| Crystal | Space group | Theory | Result |
|---|---|---|---|
| IrSc₆Sn₂ | No. 189 | DFT (r2SCAN) | ρλ along the worst axis 47.5 ×10⁻¹⁶ Ω m²; spin polarization P of the electric current 5 % |
| Mg3Rh4Cu | Pmmm | DFT (r2SCAN) | bulk modulus 143 GPa |
| K4La3YS8 | R-3m | r2SCAN+rVV10 | Bader volume averaged over K sites 21.3 Å^3; Bader volume averaged over La sites 21.3 Å^3; Bader volume averaged over Y sites 15.1 Å^3; Bader volume averaged over S sites 35.3 Å^3 |
| LiAcUO5 | C2/c | hybrid DFT (HSE06) | calculated VBM–CBM gap 3.8 eV |
| Cl₈MgPbSn₂ | No. 10 | hybrid DFT (HSE06) | calculated VBM–CBM gap 3.6 eV |
| AlF₆KPd | No. 149 | DFT (r2SCAN) | calculated VBM–CBM gap 2.4 eV |
| Ca₃Ni₈Zn | No. 160 | DFT (r2SCAN) | elastic constant C11 175 GPa; elastic constant C12 83.7 GPa; elastic constant C13 74.7 GPa; elastic constant C33 192 GPa; elastic constant C44 40.6 GPa; elastic constant C14 -5.4 GPa |
| Y2Co2Te | P63/mmc | DFT (r2SCAN) | interband contribution to ε2 at 3 eV 12; interband contribution to ε2 at 5 eV 8.2 |
| BaGe₃Rh₆Si | No. 187 | DFT (r2SCAN) | principal component of the electric field gradient at the barium site 0.96 ×10²¹ V/m²; Ba quadrupolar asymmetry parameter ηQ 0.00; Ba quadrupolar coupling constant CQ (absolute value) 5.47 MHz; highest-frequency Ba NQR line 2.74 MHz; principal component of the electric field gradient at the germanium site 8.24 ×10²¹ V/m²; Ge quadrupolar asymmetry parameter ηQ 0.04 |
| Al₃Pd₄Sc | No. 166 | DFT (r2SCAN) | spectral extent of optical hyperbolicity 0.00 eV; mean ε2 over 800–2500 nm (interband only, no Drude term) 19 |
| AlH₆LiNa₂ | No. 148 | DFT (r2SCAN) | calculated VBM–CBM gap 3.6 eV |
| TiW | No. 57 | DFT (r2SCAN) | cell volume per atom 16 A^3/atom |